Simulation summary

Calculations on the band of the O-H stretch of hydrogen-bonded OH bonded to Si (the lower in wavenumber of 2 such; one mode per cell) at the reacting site after the step O-SiH2I* + H2O → O-SiH2(OH)* + HI (earlier: SiH2I2 binds at O-H and loses I as HI) on α-cristobalite SiO2(101) with 4.9 single silanols per nm² (1.6 nm² cell) with DFT-PBEsol (remark: the product may have lower forms) yield a ⟨d⟩ of the stretching bonds of 1.001 Å. With r²SCAN+rVV10, we obtain for the band of the antisymmetric C-H stretch of CH3 bonded to C (6 modes per cell) at the reacting site after the step Si-H* + Hf(NEtMe)4 → Si-Hf(NEtMe)3* + HNEtMe on (2×1)-reconstructed Si(100) surface with each dimer atom capped by a single H (1.2 nm² cell) (remark: the product may have lower forms) a ⟨d⟩ of the stretching bonds of 1.094 Å and a Cartesian spring constant between the bonded atoms along the internuclear axis of 29.7 eV/Å².